[DFT (r2SCAN)] wurtzite GaN [P63mc], Tc on Ga's site, net spin 2 μB at charge +2 and 1 μB at charge +1 (remark: such values missed their lab check): emission width at 0 K (electron capture at charge +2) = 0.37 eV, emission width at 0 K (hole capture at charge +1) = 0.38 eV
[r²SCAN-D4//ωB97X-D3(BJ)] the gas-phase dissociative electron attachment e⁻ + BMe2(OAc) → BMe2⁻ + OAc (remark: not checked against measurements): thermochemical threshold energy at 0 K = 5.38 eV
[rev-vdW-DF2//r²SCAN+rVV10] Ru(0001) (clean surface), reaction [C3H8N]* + HfCl4 → Cl* + [C3H8N]HfCl3* at a full inhibitor layer of trimethylamine (bound by NMe3 → C3H8N* + ½ H2; 3.2 per nm²), 1.57 nm² periodic slab model (remark: not checked against measurements; the top may be a constrained point on the way into the layer): transition-state energy (relative to the separated reactants) = 0.07 eV
[r²SCAN on r²SCAN+rVV10 geometries] clean monoclinic HfO2(-111) slab, surface O atom (bonded to 2 Hf, and to Si of the adsorbate; 0.1 Å above the adsorbate-free surface's top heavy atom) beside reacted SiF4 (split into F3Si (on Hf and O) and F (on Hf)), areal coverage of 0.76 per square nanometer (remark: other products may be lower): Bader charge of O (ground state) = -1.51 e, Bader charge of O (with the core hole, counting its charge) = -0.87 e
[r²SCAN+rVV10] Mo(110) (clean surface), reaction MoCl5 → MoCl4* + Cl* at a full inhibitor layer of butanoic acid (bound by nPrCOOH → C4H7O* + O* + ½ H2; 3.9 per nm²), 1.54 nm² periodic slab model (remark: not checked against measurements; other bonds change too; the inhibitors move aside, over an unknown barrier): reaction energy (from the separated reactants to the adsorbed products) = -1.90 eV
[HSE06 on r²SCAN geometries] amorphous phase of In-Ga-Zn-O with 2:1:2 cation stoichiometry, O atom (bonded to 2 In, 1 Ga and 1 Zn; 2.89 Å from the defect) at an O vacancy holding two H (charge +2; as one H on metal and a hydroxyl; the missing O was bonded to 3 In and 1 Ga; nearest metals Ga at 1.8 Å, In at 2.3 Å, In at 2.5 Å, In at 2.5 Å and Ga at 3.6 Å) (remark: such values missed their lab check; a learned potential made the glass): quadrupole coupling C_Q of ¹⁷O = 3.08 MHz
[rev-vdW-DF2//r²SCAN+rVV10] amorphous Al2O3 with 7.2×10¹⁴ OH/cm², reaction [C4H9O3P]H* + Ru(EtCp)2 → [C4H9O3P]Ru(EtCp)* + EtCpH (Ru(EtCp)2 = bis(ethylcyclopentadienyl)ruthenium) at a full inhibitor layer of butylphosphonic acid (bound by BuPO3H2 + OH* → PC4H10O3* + H2O; 5.4 per nm²), 1.11 nm² periodic slab model (remark: not checked against measurements; an unconfirmed saddle; one patch of a glass that a learned potential made; the reference layer relaxed to a lower form; the slab has a lower form): transition-state energy (relative to the separated reactants) = 2.86 eV, activation barrier (from the adsorbed state) = 3.53 eV
[harmonic transition-state theory on RPBE//rev-vdW-DF2] dissociation step SiH3SiH2(a) → SiH3(a) + SiH2(a) on the Si-terminated (10-11) slab of hexagonal MoSi2 (remark: further bonds break past the saddle): log10 of the backward rate constant in s⁻¹ (300 °C, per site at unit coverages) = 7.0